DFT results

We ran DD-PBE0 on HSE06 geometries on Mg_Hf–W_Hf in m-hafnium oxide (charge -2, spin 1, about C1 symmetry, nucleus: W with 7 O at 1.96 to 2.22 Å, part of the defect and with the most spin) (remark: transition-metal guests' couplings missed their lab check; the orbital term is left out, and may be large; the isotropic part lacks core polarization) and found that its ¹⁸³W anisotropic HFCC (A∥ − A_iso)/2 is 10.4 MHz.